Computed values

compound & space group & method & CBM effective mass [mₑ] \\
\hline
triclinic Ga4Li4S4TeSe3 & #1 & DFT (PBEsol) & 0.29 \\